Computed values

At the PBEsol level, As$_{4}$Ba$_{3}$Mg$_{2}$ in C2/m, no. 12 (under 3 GPa pressure) shows a minimum optical phonon frequency ω$_{min}$ at the Γ point (imaginary modes negative) of 62.56 1/cm.